Simulation summary

crystal, symmetry, case, functional, remark, result
α-gallium(III) nitride, -, "Va_Ga-As_N associate, overall spin moment 1 μB when the defect charge is -2, 0 μB when it is -3", DD-r2SCAN, -, mass-weighted lattice relaxation ΔQ between the -2 and -3 charge states 1.81 amu^½ Å; maximum ionic displacement between the -2 and -3 charge states 0.18 Å
monoclinic HfO2, P21/c, "interstitial Cu, net spin 1 μB at charge +2 and 0 μB at charge +1", HSE06, -, mass-weighted lattice relaxation ΔQ between the +2 and +1 charge states 8.69 amu^½ Å; maximum ionic displacement between the +2 and +1 charge states 0.95 Å
α-aluminium oxide, R-3c, "Va_Al, overall spin moment 1 μB when the defect charge is -2, 0 μB when it is -3", r2SCAN, less sure for a partly filled level, mass-weighted lattice relaxation ΔQ between the -2 and -3 charge states 0.60 amu^½ Å; maximum ionic displacement between the -2 and -3 charge states 0.05 Å
diamond cubic silicon, -, "Au_i, overall spin moment 1 μB when the defect charge is 0, 0 μB when it is -1, metastable arrangement when it is -1", HISS, one charge is never the lowest (negative U), mass-weighted lattice relaxation ΔQ between the 0 and -1 charge states 0.23 amu^½ Å; maximum ionic displacement between the 0 and -1 charge states 0.01 Å